Computed values

| Crystal | System | Theory | Remark | Result |
|---|---|---|---|---|
| a-In-Ga-O (cation ratio In:Ga = 3:1) | O atom (bonded to 3 In; 3.29 Å from the defect) at an O vacancy (charge +2; the missing O was bonded to 2 In and 1 Ga; nearest metals Ga at 2.1 Å, In at 2.5 Å, In at 2.7 Å, In at 3.1 Å and In at 3.2 Å) | r²SCAN | not checked against measurements; a learned potential made the glass; without the cell's charged background, about 0.2 eV higher per unit of positive charge; with the core hole its sign may differ | O 1s XPS binding energy shift (initial-state approximation) referenced to the mean of all O sites in the defect-free film -0.45 eV; O 1s binding energy shift without final-state effects, relative to the same atom in the absence of the defect 0.11 eV |
| amorphous In-Ga-Zn oxide (In:Ga:Zn = 1:4:1) | O atom (bonded to 1 In, 1 Ga and 2 Zn; 3.90 Å from the defect) at interstitial H (charge +1; as a hydroxyl; nearest metals Ga at 2.4 Å, Ga at 2.4 Å, Zn at 2.4 Å, Ga at 2.8 Å and Zn at 3.1 Å) | r²SCAN | not checked against measurements; a learned potential made the glass; without the cell's charged background, about 0.2 eV higher per unit of positive charge; with the core hole its sign may differ | O 1s XPS binding energy shift (initial-state approximation) referenced to the mean of all O sites in the defect-free film 0.11 eV; O 1s binding energy shift without final-state effects, relative to the same atom in the absence of the defect 0.13 eV |
| a-In-Zn-O (cation ratio In:Zn = 5:1) | O atom (bonded to 4 In; 3.45 Å from the defect) at an O vacancy (charge +2; the missing O was bonded to 3 In; nearest metals In at 1.9 Å, In at 2.0 Å, In at 2.2 Å, In at 3.7 Å and In at 3.9 Å) | r²SCAN | not checked against measurements; a learned potential made the glass; without the cell's charged background, about 0.2 eV higher per unit of positive charge; with the core hole its sign may differ | O 1s XPS binding energy shift (initial-state approximation) referenced to the mean of all O sites in the defect-free film -0.05 eV; O 1s binding energy shift without final-state effects, relative to the same atom in the absence of the defect -0.18 eV |
| amorphous 3:2:1 indium-gallium-zinc oxide | O atom (bonded to 1 In, 1 Ga and 1 Zn; 3.16 Å from the defect) at an O vacancy holding one H (charge +1; as H on metal; the missing O was bonded to 4 In; nearest metals In at 2.0 Å, In at 2.2 Å, In at 2.2 Å, In at 2.3 Å and Ga at 3.3 Å) | r²SCAN | not checked against measurements; a learned potential made the glass; without the cell's charged background, about 0.2 eV higher per unit of positive charge; with the core hole its sign may differ | O 1s XPS binding energy shift (initial-state approximation) referenced to the mean of all O sites in the defect-free film 0.64 eV; O 1s binding energy shift without final-state effects, relative to the same atom in the absence of the defect 0.28 eV |
| a-In-Ga-O (cation ratio In:Ga = 2:1) | O atom (bonded to 4 In; 3.26 Å from the defect) at interstitial H (charge -1; as H on metal; nearest metals In at 1.8 Å, In at 1.9 Å, In at 2.9 Å, In at 3.0 Å and Ga at 3.7 Å) | r²SCAN | not checked against measurements; a learned potential made the glass; usually not the lowest form at this charge; without the cell's charged background, about 0.2 eV higher per unit of positive charge; with the core hole its sign may differ | O 1s XPS binding energy shift (initial-state approximation) referenced to the mean of all O sites in the defect-free film -0.03 eV; O 1s binding energy shift without final-state effects, relative to the same atom in the absence of the defect -0.15 eV |
| amorphous 2:3:1 indium-gallium-zinc oxide | O atom (bonded to 2 In and 1 Ga; 2.55 Å from the defect) at an O vacancy (charge 0; the missing O was bonded to 3 In and 1 Ga; nearest metals In at 1.7 Å, In at 2.3 Å, Ga at 2.5 Å, Ga at 2.8 Å and In at 2.8 Å) | r²SCAN | not checked against measurements; a learned potential made the glass; with the core hole its sign may differ | O 1s XPS binding energy shift (initial-state approximation) referenced to the mean of all O sites in the defect-free film 0.26 eV; O 1s binding energy shift without final-state effects, relative to the same atom in the absence of the defect 0.40 eV |
| a-In-Zn-O (cation ratio In:Zn = 1:5) | O atom (bonded to 4 Zn; 2.99 Å from the defect) at an O vacancy holding one H (charge -1; as H on metal; the missing O was bonded to 1 In and 3 Zn; nearest metals Zn at 1.8 Å, Zn at 2.0 Å, Zn at 2.2 Å, In at 2.7 Å and Zn at 3.0 Å) | r²SCAN | not checked against measurements; a learned potential made the glass; it may ionize in a larger cell; metals trap two of the electrons, and in HSE06 such forms are almost never as stable as charge +1; includes a lasting rearrangement of the glass; without the cell's charged background, about 0.2 eV higher per unit of positive charge; with the core hole its sign may differ | O 1s XPS binding energy shift (initial-state approximation) referenced to the mean of all O sites in the defect-free film 0.44 eV; O 1s binding energy shift without final-state effects, relative to the same atom in the absence of the defect 0.09 eV |
| amorphous In-Ga-Zn oxide (In:Ga:Zn = 5:1:6) | O atom (bonded to 1 In and 3 Zn; 3.55 Å from the defect) at an O vacancy (charge 0; the missing O was bonded to 3 In and 1 Zn; nearest metals Zn at 1.6 Å, In at 2.1 Å, In at 2.3 Å, In at 2.8 Å and In at 2.9 Å) | r²SCAN | not checked against measurements; a learned potential made the glass; with the core hole its sign may differ | O 1s XPS binding energy shift (initial-state approximation) referenced to the mean of all O sites in the defect-free film -0.12 eV; O 1s binding energy shift without final-state effects, relative to the same atom in the absence of the defect -0.03 eV |
| amorphous 10:1:1 indium-gallium-zinc oxide | O atom (bonded to 2 In and 1 Ga; 2.89 Å from the defect) at an O vacancy with one H 2.5 Å away (charge -1; as H on metal; the missing O was bonded to 2 In and 1 Ga; the metals nearest to the vacant site are In at 1.4 Å, Ga at 1.6 Å, In at 2.2 Å, In at 3.2 Å and In at 3.5 Å) | r²SCAN | not checked against measurements; a learned potential made the glass; metals trap two of the electrons, and in HSE06 such forms are almost never as stable as charge +1; without the cell's charged background, about 0.2 eV higher per unit of positive charge; with the core hole its sign may differ | O 1s XPS binding energy shift (initial-state approximation) referenced to the mean of all O sites in the defect-free film 0.17 eV; O 1s binding energy shift without final-state effects, relative to the same atom in the absence of the defect 0.12 eV |
| amorphous 3:1:2 indium-gallium-zinc oxide | O atom (bonded to 1 In, 1 Ga and 2 Zn; 3.41 Å from the defect) at an O vacancy holding one H (charge -1; as H on metal; the missing O was bonded to 1 In and 2 Zn; nearest metals Zn at 1.8 Å, In at 1.9 Å, Zn at 1.9 Å, In at 3.1 Å and Ga at 3.5 Å) | r²SCAN | not checked against measurements; a learned potential made the glass; it may ionize in a larger cell; metals trap two of the electrons, and in HSE06 such forms are almost never as stable as charge +1; without the cell's charged background, about 0.2 eV higher per unit of positive charge; with the core hole its sign may differ | O 1s XPS binding energy shift (initial-state approximation) referenced to the mean of all O sites in the defect-free film 0.38 eV; O 1s binding energy shift without final-state effects, relative to the same atom in the absence of the defect -0.06 eV |
| amorphous 2:1:2 indium-gallium-zinc oxide | O atom (bonded to 2 In and 2 Zn; 2.92 Å from the defect) at interstitial H (charge +1; as a hydroxyl; nearest metals Zn at 2.4 Å, Zn at 2.5 Å, Zn at 2.5 Å, In at 2.6 Å and In at 3.0 Å) | r²SCAN | not checked against measurements; a learned potential made the glass; includes a lasting rearrangement of the glass; without the cell's charged background, about 0.2 eV higher per unit of positive charge; with the core hole its sign may differ | O 1s XPS binding energy shift (initial-state approximation) referenced to the mean of all O sites in the defect-free film -0.19 eV; O 1s binding energy shift without final-state effects, relative to the same atom in the absence of the defect -0.03 eV |
| a-Ga-Zn-O (cation ratio Ga:Zn = 2:1) | O atom (bonded to 2 Ga and 1 Zn; 3.68 Å from the defect) at an O vacancy (charge +2; the missing O was bonded to 2 Ga and 1 Zn; nearest metals Zn at 1.9 Å, Ga at 1.9 Å, Ga at 3.0 Å, Zn at 3.3 Å and Ga at 3.5 Å) | r²SCAN | not checked against measurements; a learned potential made the glass; without the cell's charged background, about 0.2 eV higher per unit of positive charge; with the core hole its sign may differ | O 1s XPS binding energy shift (initial-state approximation) referenced to the mean of all O sites in the defect-free film 0.15 eV; O 1s binding energy shift without final-state effects, relative to the same atom in the absence of the defect 0.01 eV |
| a-Ga-Zn-O (cation ratio Ga:Zn = 5:1) | interstitial H (charge -1; with two electrons trapped on metals) | r²SCAN | not checked against measurements; a learned potential made the glass; without the cell's charged background, about 0.2 eV higher per unit of positive charge; with the core hole its sign may differ; some sites may ionize in a larger cell; some sites aren't minima in HSE06; most sites include a lasting rearrangement of the glass | O 1s core-level shift ΔE_B in the initial-state approximation, averaged over O within 4 Å of the defect excluding hydroxyl groups and referenced to those atoms without the defect (mean value for 36 sites) -0.07 eV; ΔBE(O 1s) (initial state, with defect minus without for the same atoms, mean over non-OH O at r ≤ 4 Å from the defect, min over 36 sites) -0.33 eV; initial-state O 1s BE shift (avg. over non-OH O within 4 Å of the defect vs. same atoms without it, max. of 36 sites) 0.15 eV |
| a-In-Ga-O (cation ratio In:Ga = 1:2) | O atom (bonded to 3 Ga; 3.12 Å from the defect) at interstitial H (charge +1; as a hydroxyl; nearest metals Ga at 2.5 Å, Ga at 2.7 Å, Ga at 2.7 Å, In at 2.7 Å and Ga at 3.3 Å) | r²SCAN | not checked against measurements; a learned potential made the glass; without the cell's charged background, about 0.2 eV higher per unit of positive charge; with the core hole its sign may differ | O 1s XPS binding energy shift (initial-state approximation) referenced to the mean of all O sites in the defect-free film 0.52 eV; O 1s binding energy shift without final-state effects, relative to the same atom in the absence of the defect -0.07 eV |
| a-InGaZnO4 obtained at a quenching rate of 3 K ps⁻¹ | O atom (bonded to 1 In, 1 Ga and 1 Zn; 2.98 Å from the defect) at an O vacancy (charge 0; the missing O was bonded to 2 In and 1 Ga; nearest metals In at 1.4 Å, In at 2.3 Å, Ga at 2.4 Å, In at 3.1 Å and Zn at 3.2 Å) | r²SCAN | not checked against measurements; a learned potential made the glass; with the core hole its sign may differ | O 1s XPS binding energy shift (initial-state approximation) referenced to the mean of all O sites in the defect-free film -0.02 eV; O 1s binding energy shift without final-state effects, relative to the same atom in the absence of the defect -0.29 eV |
| amorphous Ga-Zn oxide (Ga:Zn = 1:5) | O atom (bonded to 2 Ga and 1 Zn; 4.00 Å from the defect) at interstitial H (charge -1; as H on metal; nearest metals Zn at 1.6 Å, Ga at 1.7 Å, Ga at 3.1 Å, Zn at 3.2 Å and Zn at 3.4 Å) | r²SCAN | not checked against measurements; a learned potential made the glass; usually not the lowest form at this charge; without the cell's charged background, about 0.2 eV higher per unit of positive charge; with the core hole its sign may differ | O 1s XPS binding energy shift (initial-state approximation) referenced to the mean of all O sites in the defect-free film 0.09 eV; O 1s binding energy shift without final-state effects, relative to the same atom in the absence of the defect 0.21 eV |
| amorphous 3:1:1 indium-gallium-zinc oxide | O atom (bonded to 3 In and 1 Zn; 3.91 Å from the defect) at an O vacancy holding one H (charge -1; as H on metal; the missing O was bonded to 3 In and 1 Zn; nearest metals In at 2.0 Å, Zn at 2.2 Å, In at 2.3 Å, In at 2.3 Å and Ga at 3.0 Å) | r²SCAN | not checked against measurements; a learned potential made the glass; it may ionize in a larger cell; metals trap two of the electrons, and in HSE06 such forms are almost never as stable as charge +1; includes a lasting rearrangement of the glass; without the cell's charged background, about 0.2 eV higher per unit of positive charge; with the core hole its sign may differ | O 1s XPS binding energy shift (initial-state approximation) referenced to the mean of all O sites in the defect-free film -0.32 eV; O 1s binding energy shift without final-state effects, relative to the same atom in the absence of the defect -0.11 eV |
| a-In-Zn-O (cation ratio In:Zn = 1:3) | O atom (neighbours Zn at 2.01 Å (which has 4 O), Zn at 2.04 Å (3 O), Zn at 2.05 Å (4 O), Zn at 2.10 Å (4 O), Zn at 2.44 Å (5 O); 3.21 Å from the defect) at an O vacancy with one H 2.2 Å away (charge -1; as H on metal; the missing O was bonded to 1 In and 3 Zn; the metals nearest to the vacant site are Zn at 1.6 Å, In at 1.9 Å, Zn at 2.1 Å, Zn at 2.2 Å and Zn at 3.2 Å) | r²SCAN | not checked against measurements; a learned potential made the glass; the structure isn't a minimum in HSE06; it may ionize in a larger cell; metals trap two of the electrons, and in HSE06 such forms are almost never as stable as charge +1; without the cell's charged background, about 0.2 eV higher per unit of positive charge; with the core hole its sign may differ | O 1s XPS binding energy shift (initial-state approximation) referenced to the mean of all O sites in the defect-free film -0.15 eV; O 1s binding energy shift without final-state effects, relative to the same atom in the absence of the defect -0.26 eV |
| amorphous 4:1:1 indium-gallium-zinc oxide | O atom (bonded to 3 In; 3.94 Å from the defect) at interstitial H (charge -1; as H on metal; nearest metals Zn at 1.8 Å, In at 1.8 Å, Zn at 3.2 Å, Ga at 3.4 Å and Ga at 3.7 Å) | r²SCAN | not checked against measurements; a learned potential made the glass; usually not the lowest form at this charge; includes a lasting rearrangement of the glass; without the cell's charged background, about 0.2 eV higher per unit of positive charge; with the core hole its sign may differ | O 1s XPS binding energy shift (initial-state approximation) referenced to the mean of all O sites in the defect-free film -0.51 eV; O 1s binding energy shift without final-state effects, relative to the same atom in the absence of the defect 0.15 eV |
| a-Ga-Zn-O (cation ratio Ga:Zn = 1:1) | O atom (bonded to 4 Zn; 2.91 Å from the defect) at interstitial H (charge -1; as H on metal; nearest metals Zn at 1.7 Å, Zn at 1.8 Å, Zn at 2.3 Å, Zn at 2.4 Å and Zn at 2.7 Å) | r²SCAN | not checked against measurements; a learned potential made the glass; usually not the lowest form at this charge; includes a lasting rearrangement of the glass; without the cell's charged background, about 0.2 eV higher per unit of positive charge; with the core hole its sign may differ | O 1s XPS binding energy shift (initial-state approximation) referenced to the mean of all O sites in the defect-free film 0.27 eV; O 1s binding energy shift without final-state effects, relative to the same atom in the absence of the defect -0.16 eV |
| a-In-Ga-O (cation ratio In:Ga = 1:1) | O atom (bonded to 1 In and 3 Ga; 2.63 Å from the defect) at an O vacancy holding one H (charge +1; as H on metal; the missing O was bonded to 2 In and 2 Ga; nearest metals Ga at 2.1 Å, In at 2.2 Å, Ga at 2.4 Å, In at 2.9 Å and In at 3.4 Å) | r²SCAN | not checked against measurements; a learned potential made the glass; the structure isn't a minimum in HSE06; without the cell's charged background, about 0.2 eV higher per unit of positive charge; with the core hole its sign may differ | O 1s XPS binding energy shift (initial-state approximation) referenced to the mean of all O sites in the defect-free film 0.80 eV; O 1s binding energy shift without final-state effects, relative to the same atom in the absence of the defect 0.17 eV |
| amorphous In-Zn oxide (In:Zn = 2:1) | O atom (bonded to 2 In and 2 Zn; 3.62 Å from the defect) at interstitial H (charge +1; as a hydroxyl; nearest metals In at 2.6 Å, In at 2.6 Å, In at 2.7 Å, Zn at 2.8 Å and Zn at 2.9 Å) | r²SCAN | not checked against measurements; a learned potential made the glass; without the cell's charged background, about 0.2 eV higher per unit of positive charge; with the core hole its sign may differ | O 1s XPS binding energy shift (initial-state approximation) referenced to the mean of all O sites in the defect-free film 0.10 eV; O 1s binding energy shift without final-state effects, relative to the same atom in the absence of the defect -0.02 eV |
| amorphous 2:1:3 indium-gallium-zinc oxide | O atom (bonded to 1 In, 1 Ga and 2 Zn; 2.64 Å from the defect) at an O vacancy with two H 3.6 and 3.9 Å away (charge +2; as one H on metal and a hydroxyl; the missing O was bonded to 1 In and 3 Zn; the metals nearest to the vacant site are Zn at 1.7 Å, Zn at 2.2 Å, Zn at 2.2 Å, In at 2.5 Å and Zn at 3.0 Å) | r²SCAN | not checked against measurements; a learned potential made the glass; without the cell's charged background, about 0.2 eV higher per unit of positive charge; with the core hole its sign may differ | O 1s XPS binding energy shift (initial-state approximation) referenced to the mean of all O sites in the defect-free film 0.71 eV; O 1s binding energy shift without final-state effects, relative to the same atom in the absence of the defect 0.39 eV |
| amorphous 1:1:2 indium-gallium-zinc oxide | O atom (bonded to 2 Ga and 1 Zn; 2.79 Å from the defect) at an O vacancy holding one H (charge -1; as H on metal; the missing O was bonded to 2 Ga and 1 Zn; nearest metals Ga at 1.5 Å, Ga at 1.7 Å, Zn at 2.1 Å, Zn at 3.2 Å and Zn at 3.4 Å) | r²SCAN | not checked against measurements; a learned potential made the glass; metals trap two of the electrons, and in HSE06 such forms are almost never as stable as charge +1; without the cell's charged background, about 0.2 eV higher per unit of positive charge; with the core hole its sign may differ | O 1s XPS binding energy shift (initial-state approximation) referenced to the mean of all O sites in the defect-free film 0.39 eV; O 1s binding energy shift without final-state effects, relative to the same atom in the absence of the defect -0.14 eV |